compound; space group; system; theory; remark; surface energy [J/m²]
tetragonal KAl3As2S2; I-4m2; (001) slab; r2SCAN+rVV10; may be polar; 1.10
hexagonal NaTaTe2; P63/mmc; (10-13) slab; r2SCAN+rVV10; may be polar; 0.60
triclinic Gd16Si8O39; P1; (100) slab; DFT-r2SCAN; -; 0.88
B2 HfCo; Pm-3m; (110) slab; DFT-r2SCAN; -; 2.24
orthorhombic Zr2RhB6; Pbam; (021) slab; DFT-r2SCAN; -; 2.48
monoclinic In18GeSb6S35; Pm; (011) slab; DFT-r2SCAN; perhaps lowered by a distortion; 0.24
NaTiSiSb; P4/nmm; (001) surface; r2SCAN+rVV10; -; 0.25
tetragonal LaNi2P2; I4/mmm; (101) slab, non-spin-polarized; DFT-r2SCAN; -; 1.15
tetragonal Cs2Pt(CN)4; I4/mcm; (101) slab; DFT-r2SCAN; -; 0.13
rhombohedral Co3Pt4; R-3m; (0001) slab; DFT-r2SCAN; -; 1.02
Zr3Ir3SiB2; P-62m; (20-21) surface; DFT-r2SCAN; -; 2.24
orthorhombic W10Mo5Tc3SnSb; Amm2; (001) slab; r2SCAN+rVV10; -; 0.44